Simulation summary

Calculations on a C atom (bonded to 3 H and C) of intact adsorbed BuSH on bare monoclinic-phase HfO2 (-111) substrate (adsorbed at an areal density of 0.76/nm²) with PBEsol ΔSCF on r2SCAN+rVV10 geometries (remark: not checked against measurements) yield a core-level C 1s binding-energy shift (relative to C bonded to 3 H and C in gaseous BuSH) of -0.92 eV.
With PBEsol on r2SCAN geometries, we obtain for Nb impurity in Mo2C (dimolybdenum carbide) [Pbcn] (chemical potentials bounded by the elemental phases or spontaneous vacancy formation, competing compounds not considered) (remark: the same calculation in r2SCAN missed its lab check) an equilibrium activation energy of diffusion by Mo vacancies, from its most stable site (Mo-rich) of 5.64 eV and an equilibrium activation energy of diffusion by Mo vacancies, from its most stable site (C-rich) of 5.34 eV.
With rev-vdW-DF2//r2SCAN+rVV10, we obtain for the reaction O-VOCl2* + H2O → O-VCl2(OH)2* (addition across a double bond; following O-H* + VOCl3 → O-VOCl2* + HCl; the grafted V is bonded to one O of the surface) on hydroxylated (101) surface of α-cristobalite SiO2, 4.9 OH nm⁻², all single silanols (surface cell area 1.63 nm²) (remark: not checked against measurements) an adsorption energy before reaction (negative if bound) of -0.70 eV, a reaction energy (from the separated reactants to the product) of 0.37 eV and a reaction energy (from the separated reactants to the product, at the best site found) of 0.17 eV.
Calculations on subsurface interstitial B under the stepped Ru(10-15) surface (1.0 B atoms/nm², most stable site up to 2.15 Å deep) with BEEF-vdW on rescaled rev-vdW-DF2 geometries (remark: the same calculation in rev-vdW-DF2 missed its lab check on pure metals) yield an absorption energy (B taken from gaseous BH3 minus 3/2 H2, negative if exothermic) of -0.72 eV and an energy relative to B on the surface of 0.86 eV.
With RPBE//rev-vdW-DF2, we obtain for NiCl2(ad) → NiCl(ad) + Cl(ad) on Al/Ni-terminated NiAl(110) precovered with 22.4 × 10¹⁴ Ni atoms/cm² (0.94 nm² surface supercell) (remark: the surface itself rearranges; the layer rearranges into a higher form than its reference, and a lower one may exist; an adsorbed state may be short-lived; the saddle has no imaginary mode on a rigid slab; the program warned about an electronic state; the saddle is mainly another motion than the bond's breaking) an activation barrier from the adsorbed reactant of 0.72 eV.
Calculations on a single Os atom adsorbed on Si(111) with a monolayer of Cl (one atop each top-layer Si atom) with r2SCAN+rVV10 (remark: this method missed its lab check on metal adatoms; one such structure, met by chance) yield an adsorption energy from the free atom, once it has entered or rearranged the surface of -5.776 eV.
Calculations on gaseous n-C6H14 (name: hexane) with binary-encounter-Bethe (BEB) theory on G0W0 levels//ωB97X-D3(BJ) (remark: this method missed its lab check) yield a peak total electron-impact ionization cross section of 17.9 Å².
With PBEsol on HSE06 geometries, we obtain for iridium on the aluminum site in alpha-alumina (charge +2, spin 1, about C1 symmetry, nucleus: Ir with 6 O at 1.87 to 1.98 Å, part of the defect and with the most spin) a net spin on the atom (in its Voronoi cell) of 1.045 electrons.
Calculations on cadmium on the gallium site neighboring phosphorus on the nitrogen site in wurtzite gallium nitride (charge 0, spin 1/2, about Cs symmetry, nucleus: N with 4 Ga at 1.94 to 1.96 Å, 3.17 Å from the atom with the most spin, mean of 2 alike) with PBEsol on HSE06 geometries yield an isotropic ¹⁴N hyperfine coupling a of 5.04 MHz, an axial ¹⁴N hyperfine coupling b (A∥ = a + 2b) of 2.55 MHz, a quadrupole coupling eQVzz/h of ¹⁴N of 0.39 MHz and a net spin on the atom (in its Voronoi cell) of 0.051 electrons.
Calculations on Sr on Zr's site next to a vacancy of O in monoclinic ZrO2 [P21/c] (charge -1, spin 1/2, on the O site with 3 Zr at a mean 2.09 Å, about C1 symmetry, nucleus: Sr with 6 O at 2.29 to 2.53 Å, part of the defect, 3.78 Å from the atom with the most spin) with HSE (remark: the isotropic part lacks core polarization) yield a principal ⁸⁷Sr hyperfine value (smallest in size) of -47.6 MHz, a principal ⁸⁷Sr hyperfine value (middle in size) of -48.0 MHz and a principal ⁸⁷Sr hyperfine value (largest in size) of -66.0 MHz.
With harmonic transition-state theory on RPBE//rev-vdW-DF2, we obtain for the reaction Ir(EtCp)(cod)* → Ir(EtCp)* + cod* on Ir(211) precovered with 7.7 NH per nm² (1.82 nm² cell, cod: 1,5-cyclooctadiene) (remark: the path may rise further; only an estimate, as no saddle converged; may be too fast, as any rise to the separated fragments isn't counted) a log10 of the reaction probability per collision from the gas (300 °C, if the layer doesn't block it) of -28.4.
With ωB97M-V/SMD//B3LYP-D4 with no outer waters, we obtain for the aqueous conversion of [CuBr2(H2O)3] (square pyramidal, doublet) to [CuBr2(H2O)2] (square planar, doublet) (balanced by liquid water) (remark: not checked against measurements) a standard Gibbs energy change at 25 °C of 2.2 kJ/mol.
Calculations on tungsten interstitial migration in TaN (tantalum nitride) [P-62m] with RPBE on r2SCAN geometries (remark: not checked against measurements; may not be converged with the cell's size) yield a solution energy at the highest saddle (against bulk W) of 11.93 eV.
Calculations on platinum on the gallium site in monoclinic gallium oxide (charge 0, spin 1/2, on the Ga site with 6 O at a mean 2.00 Å, about C1 symmetry, nucleus: Ga with 6 O at 1.94 to 2.06 Å, 3.1 Å from the atom with the most spin) with PBEsol on HSE06 geometries (remark: the isotropic part lacks core polarization) yield an isotropic ⁶⁹Ga hyperfine coupling a of -17.0 MHz and an axial ⁶⁹Ga hyperfine coupling b (A∥ = a + 2b) of 0.59 MHz.
With HSE, we obtain for (Y, V) co-doped monoclinic HfO2 (P21/c) with 3.12% Y and 3.12% V on the cation sites (fully relaxed, single Hf30YVO64 SQS) (remark: not checked against measurements) a computed band gap (counting any defect levels) of 3.27 eV.
With DD-PBE0 on HSE06 geometries, we obtain for Cl on C's site next to vanadium (V, which isn't a vacancy) on Si's site in 4H-SiC [P63mc] (4H polytype, charge 0, spin 1, on the quasi-cubic site of C and the quasi-cubic site of Si, about Cs symmetry, nucleus: Si with 4 C at 1.84 to 1.90 Å, 3.16 Å from the atom with the most spin, mean of 4 alike) (remark: the isotropic part lacks core polarization) an isotropic ²⁹Si hyperfine coupling a of -5.89 MHz and an axial ²⁹Si hyperfine coupling b (A∥ = a + 2b) of -0.54 MHz.
With GGA-PBEsol, we obtain for monolayer α-In2Se3-type In2S2Se whose planes run S, In, Se, In, S from the bottom (centred-middle-anion AbCaB structure with octahedral metals, clamped to the polar lattice) (remark: not checked against measurements) an energy relative to the polar form of -57.86 meV per 5-atom cell.
With binary-encounter-Bethe (BEB) theory on G0W0 levels//ωB97X-D3(BJ), we obtain for gaseous SeOF2 (name: difluorooxoselenium) (remark: this method missed its lab check) a peak total electron-impact ionization cross section of 6.97 Å².